When the reaction Ru(C6H6)(chd)* → Ru(cyclo[CCHCHCHCHCH])(chd)* + H* on Al-terminated RuAl(100) precovered with 1.9 CH3CH(CH2)CH3 per nm² (1.61 nm² cell, chd: 1,3-cyclohexadiene) is calculated with rev-vdW-DF2 (remark: this method missed its lab check on clean surfaces' barriers; the barrier may be too low, as DFT didn't follow the whole path), the forward activation barrier from the adsorbed reactant is 0.50 eV.